Computed values

ωB97X-D3(BJ) predicts that the homogeneous gas-phase protolytic reaction between Sn(CH$_{3}$O)Cl and CH$_{3}$OH producing Sn(CH$_{3}$O)$_{2}$ and HCl has a length of the reacting Sn–Cl bond in the first reactant of 2.37 Å, a first-reactant Mayer bond order for the Sn–Cl bond that undergoes reaction of 0.93, a Hirshfeld charge q_Sn in reactant 1 of 0.51 e, a bond distance d(H–O) (reactant 2, reacting bond) of 0.96 Å and a BO_Mayer(H–O) of the reacting bond in reactant 2 of 0.98.

ωB97X-D3(BJ) predicts that the product-side complex on the gas-phase ligand-exchange pathway from SnHCl + AlH$_{3}$ to SnH$_{2}$ + AlH$_{2}$Cl (singlet state) has a distance between the Sn and Cl atoms whose bond is broken in the reaction of 4.21 Å, a tin-chlorine bond order from Mayer analysis for the bond that the reaction breaks of 0.00, a distance between the Al and H atoms whose bond is broken in the reaction of 1.73 Å, an aluminum-hydrogen bond order from Mayer analysis for the bond that the reaction breaks of 0.51, a d(Sn–H) for the bond formed by the reaction of 1.95 Å and a Mayer bond order of the Sn–H bond formed in the reaction of 0.44.

ωB97X-D3(BJ) gives the gas-phase protolysis transition state [SnCl$_{4}$···CH$_{3}$C(O)OH]‡ leading to Sn(CH$_{3}$C(O)O)Cl$_{3}$ + HCl (S = 0 pathway) a r(Sn–Cl) for the bond being broken of 3.02 Å, a MBO of the breaking Sn–Cl bond of 0.27, a r(H–O) for the bond being broken of 1.68 Å, a MBO of the breaking H–O bond of 0.10, an incipient Sn–O bond distance of 1.99 Å and a Mayer bond order (MBO) of the Sn–O bond being formed of 0.77.

ωB97X-D3(BJ) predicts that the homogeneous gas-phase protolytic reaction between Sn(CH$_{3}$)Cl$_{3}$ and HCl producing SnCl$_{4}$ and CH$_{4}$ has a Sn-Cl distance (new bond, first product) of 2.27 Å, a Mayer bond order between the newly bonded Sn and Cl atoms in the first product of 1.04, a Hirshfeld stockholder charge on the first product's tin atom of 0.56 e, a H–C internuclear separation for the new bond in the second-listed product of 1.10 Å and a Mayer bond index for the H-C bond formed in the second product of 1.00.

ωB97X-D3(BJ) gives the gas-phase ligand exchange SnCl2 + SiF4 → SnClF + SiClF3 a length of the reacting Sn–Cl bond in the first reactant of 2.35 Å, a first-reactant Mayer bond order for the Sn–Cl bond that undergoes reaction of 1.01, a Hirshfeld charge q_Sn in reactant 1 of 0.49 e, a bond distance d(Si–F) (reactant 2, reacting bond) of 1.57 Å, a BO_Mayer(Si–F) of the reacting bond in reactant 2 of 1.20 and a Hirshfeld charge on Si in the second reactant of 0.69 e.